| crystal | case | theory | kinetic energy of the departing fragment along the normal (at 120.14 fs) [eV] | kinetic energy of the departing fragment along the normal (at 169.47 fs) [eV] | kinetic energy of the departing fragment along the normal (at 212.8 fs) [eV] | kinetic energy of the departing fragment along the normal (at 254.72 fs) [eV] |
|---|---|---|---|---|---|---|
| m-HfO2(-111) (bare, then O exchanged for 2 F, 3.1/nm²) | recoil ejection of Hf from the surface, kick along the outward normal to the Hf atom, which has 4 Hf-O and 3 Hf-F bonds to the surface and lies 1.78 Å below the highest atom, 1.31 nm² cell at 0 K, one trajectory after a recoil of 23.71 eV, the departing fragment being the kicked atoms with any ligands that hung on them, less any that have broken away | r2SCAN molecular dynamics | 0.89 | 1.09 | 1.80 | 0.71 |